DFT results

amorphous InGaZnO4, O atom (bonded to 1 In and 2 Ga at 1.86 to 2.21 Å), defect-free, quenched sample 1 / LAK on r²SCAN geometries (remark: such values missed their lab check; a learned potential made the glass) / ¹⁷O C_Q: 4.59 MHz